Calculated properties

Calculations on Si–N bond cleavage by H3PO4 together with H3O⁺ in the silicon nitride cluster model Si(NHSiH3)F2-NHSiH3 in aqueous solution (3 further explicit waters, etchant at 1 mol/L, its parts already together, associative path) with ωB97M-V/SMD//B3LYP-D4 (remark: this method missed its lab check) yield a Gibbs free energy of the reactant complex relative to the separated reactants at 25 °C of 37.4 kJ/mol, a relative Gibbs energy of TS1 (Si-O formation, 25 °C, separated reactants taken as zero) of 50.6 kJ/mol, a ΔG(INT1, adduct) at 25 °C relative to separated reactants of 13.8 kJ/mol, a second-intermediate free energy referenced to the free reactants (adduct, 25 °C) of -2.8 kJ/mol and a product-complex free energy at 25 °C, referenced to the free reactants of -41.6 kJ/mol.

Calculations on the reaction of HF with SiH2(GeH3)–GeH3 (model compound for SiGe) that cleaves the Si–Ge linkage in aqueous solution (1 further explicit water, etchant at 1 mol/L, associative path) with ωB97M-V/C-PCM//B3LYP-D4 (remark: this method missed its lab check) yield a Gibbs free energy of the reactant complex relative to the separated reactants at 25 °C of 38.2 kJ/mol, a ΔG(INT) vs. separated reactants (adduct, 25 °C) of 158.2 kJ/mol and a ΔG_TS2 (Si-Ge breaking + H transfer, T = 25 °C, relative to the free reactants) of 161.7 kJ/mol.

Calculations on Si–N bond cleavage in SiF3-NHSiF3 (silicon nitride cluster model) via acid hydrolysis with aqueous H3O⁺ (3 further explicit waters, etchant at 1 mol/L, associative path) with ωB97M-V/C-PCM//B3LYP-D4 (remark: this method missed its lab check; probably too high, as the hydronium must stay beside the bond) yield a Gibbs free energy of the reactant complex relative to the separated reactants at 25 °C of 40.6 kJ/mol, a relative Gibbs energy of TS1 (Si-O formation, 25 °C, separated reactants taken as zero) of 55.8 kJ/mol, a ΔG(INT1, adduct) at 25 °C relative to separated reactants of 52.3 kJ/mol, a second-intermediate free energy referenced to the free reactants (adduct, 25 °C) of 62.7 kJ/mol, a Gibbs free energy change at 25 °C from the isolated reactants to the third transition state (transfer of hydrogen) of 64.5 kJ/mol and a Gibbs free energy change for forming the third intermediate (adduct) from the isolated reactants at 25 °C of 35.0 kJ/mol.

With r2SCAN-D4/SMD//B3LYP-D4, we obtain for the cleavage of the Si–Si bond in the Si cluster model SiF3-SiH2F by HF in water (3 further explicit waters, etchant at 1 mol/L, associative path) (remark: this method missed its lab check) a Gibbs free energy of the reactant complex relative to the separated reactants at 25 °C of 9.3 kJ/mol, a Gibbs energy of the first transition state relative to the separated reactants (Si-F forms, Si-O forms and H transfer, 25 °C) of 29.7 kJ/mol, a ΔG(INT) vs. separated reactants (adduct, 25 °C) of 15.5 kJ/mol, a Gibbs free energy of TS2 (Si–Si cleavage and H transfer) relative to the separated reactants at 25 °C of 81.5 kJ/mol and a product-complex free energy at 25 °C, referenced to the free reactants of -122.6 kJ/mol.

Calculations on aq. ClO⁻ oxidation of Si(OH)3-GeH3 (Si-Ge bond, cluster model for SiGe) (3 further explicit waters, etchant at 1 mol/L, one-step oxidation) with PBE0-D3(BJ)/SMD//B3LYP-D4 (remark: this method missed its lab check) yield a Gibbs free energy of the reactant complex relative to the separated reactants at 25 °C of 6.9 kJ/mol, a Gibbs energy of the transition state relative to the separated reactants (Si-O forms, Ge-O forms, Si-Ge breaks and O-Cl breaks, 25 °C) of 42.0 kJ/mol and a product-complex free energy at 25 °C, referenced to the free reactants of -426.4 kJ/mol.

Calculations on the aqueous cleavage of the Si-N bond of Si(OPO(OH)2)(OH)2-NHSiH3 (a cluster model of nitride in phosphoric acid) by HF with H3PO4 (3 further explicit waters, etchant at 1 mol/L, its parts already together, associative path) with ωB97M-V/C-PCM//B3LYP-D4 (remark: this method missed its lab check) yield a Gibbs free energy of the reactant complex relative to the separated reactants at 25 °C of 10.0 kJ/mol, a relative Gibbs energy of TS1 (Si-O formation, 25 °C, separated reactants taken as zero) of 21.9 kJ/mol, a ΔG(INT1, adduct) at 25 °C relative to separated reactants of -7.0 kJ/mol, a G_rel of the second TS (H transfer and Si–F bond formation, 25 °C, zero at the isolated reactants) of 21.0 kJ/mol, a second-intermediate free energy referenced to the free reactants (adduct, 25 °C) of -45.6 kJ/mol and a ΔG(TS3, Si–O cleavage) vs. separated reactants at 25 °C of 15.8 kJ/mol.

With ωB97M-V/SMD//B3LYP-D4, we obtain for F⁻-mediated splitting of Zr(OH)3-OZr(OH)3 (ZrO2 model cluster) at its Zr–O bond under aqueous conditions (1 further explicit water, etchant at 1 mol/L, a path on which the metal first binds the new group) (remark: this method missed its lab check; includes the metal's uptake of water; the metal may hold too few waters; with so few waters the separated reactants lie too high, so the etchant seems too reactive; forms with a further bridge, which can be much lower, were left out) a Gibbs free energy of the reactant complex relative to the separated reactants at 25 °C of -31.6 kJ/mol, a relative Gibbs energy of TS1 (Zr-F formation, 25 °C, separated reactants taken as zero) of -20.5 kJ/mol, a Gibbs free energy of the first intermediate (bond intact, new non-water ligand on the metal) relative to the separated reactants at 25 °C of -93.1 kJ/mol, a Gibbs free energy of the second transition state (H transfer) relative to the separated reactants at 25 °C of -32.9 kJ/mol, a Gibbs free energy change at 25 °C from the separated reactants to the second intermediate, with the bond intact and a new non-water ligand on the metal center of -88.4 kJ/mol and a ΔG(TS3, Zr–O cleavage) vs. separated reactants at 25 °C of -31.8 kJ/mol.

With LC-ωPBE-D3(BJ)/SMD//B3LYP-D4, we obtain for the Si-H bond of Si(OSiH3)(SiH3)2-H, a cluster model of silicon's native oxide, cleaved in water by HF2⁻ with NH4⁺ (3 further explicit waters, etchant at 1 mol/L, its parts already together, associative path) (remark: this method missed its lab check) a Gibbs free energy of the reactant complex relative to the separated reactants at 25 °C of 28.1 kJ/mol, a Gibbs free energy of the first transition state (Si-F bond formation and 2 H transfers) relative to the separated reactants at 25 °C of 42.8 kJ/mol, a ΔG(INT) vs. separated reactants (adduct, 25 °C) of 39.2 kJ/mol, a relative Gibbs energy of TS2 (Si-H cleavage and H transfer, 25 °C, separated reactants = 0) of 67.8 kJ/mol and a product-complex free energy at 25 °C, referenced to the free reactants of -62.5 kJ/mol.

With LC-ωPBE-D3(BJ)/SMD//B3LYP-D4, we obtain for aqueous HO2⁻ oxidizing the Si-Si bond of the silicon model cluster SiH3-SiH3 (4 further explicit waters, etchant at 1 mol/L, multistep oxidation) (remark: this method missed its lab check) a Gibbs free energy of the reactant complex relative to the separated reactants at 25 °C of 19.2 kJ/mol, a relative Gibbs energy of TS1 (Si-O formation, 25 °C, separated reactants taken as zero) of 35.6 kJ/mol, a ΔG(INT) vs. separated reactants (adduct, 25 °C) of 29.0 kJ/mol, a Gibbs energy at 25 °C of the second activated complex (formation of Si–O, scission of Si–Si and O–O, transfer of hydrogen) taking the separated reactants as zero of 87.6 kJ/mol and a product-complex free energy at 25 °C, referenced to the free reactants of -493.2 kJ/mol.

Calculations on the aqueous oxidation of the Si-Si bond of SiHF-Si on an edge of a ten-atom cage cut from silicon and capped with H, as on a (100) face (a cluster model of silicon) by H2O2 with F⁻ (3 further explicit waters, etchant at 1 mol/L, its parts already together, multistep oxidation) with r2SCAN-D4/SMD//B3LYP-D4 (remark: this method missed its lab check) yield a Gibbs free energy of the reactant complex relative to the separated reactants at 25 °C of 18.4 kJ/mol, a ΔG(INT1, adduct) at 25 °C relative to separated reactants of 19.4 kJ/mol, a Gibbs energy ΔG at 25 °C of transition state 2 (2 hydrogen transfers) referenced to infinitely separated reactants of 22.5 kJ/mol, a second-intermediate free energy referenced to the free reactants (adduct, 25 °C) of 19.4 kJ/mol, a Gibbs energy of the third transition state relative to the separated reactants (2 Si-O bonds form, Si-Si breaks and O-O breaks, 25 °C) of 26.2 kJ/mol and a product-complex free energy at 25 °C, referenced to the free reactants of -489.8 kJ/mol.

Calculations on the aqueous cleavage of the B-O bond of B(OH)2-OSi(OH)3 (a cluster model of borosilicate glass) by HF2⁻ (1 further explicit water, etchant at 1 mol/L, associative path) with DLPNO-CCSD(T)/CBS//B3LYP-D4 plus ωB97M-V/SMD solvation (remark: this method missed its lab check; with so few waters the separated reactants lie too high, so the etchant seems too reactive) yield a Gibbs free energy of the reactant complex relative to the separated reactants at 25 °C of 3.5 kJ/mol, a Gibbs free energy of the first transition state (B-F bond formation and H transfer) relative to the separated reactants at 25 °C of 36.9 kJ/mol, a ΔG(INT) vs. separated reactants (adduct, 25 °C) of -0.4 kJ/mol, a ΔG_TS2 (B-O breaking + H transfer, T = 25 °C, relative to the free reactants) of 49.9 kJ/mol and a product-complex free energy at 25 °C, referenced to the free reactants of -23.7 kJ/mol.

With r2SCAN-D4/SMD//B3LYP-D4, we obtain for the reaction of the SiO2 model cluster Si(OSiH3)(OH)F-OSiH3 with HF2⁻ and NH4⁺ in water that breaks the Si–O bond (3 further explicit waters, etchant at 1 mol/L, its parts already together, associative path) (remark: this method missed its lab check) a Gibbs free energy of the reactant complex relative to the separated reactants at 25 °C of 15.6 kJ/mol, a ΔG(INT1, adduct) at 25 °C relative to separated reactants of 12.6 kJ/mol, a second-intermediate free energy referenced to the free reactants (adduct, 25 °C) of 23.6 kJ/mol, a ΔG(TS3, Si–O cleavage) vs. separated reactants at 25 °C of 35.6 kJ/mol and a product-complex free energy at 25 °C, referenced to the free reactants of -1.2 kJ/mol.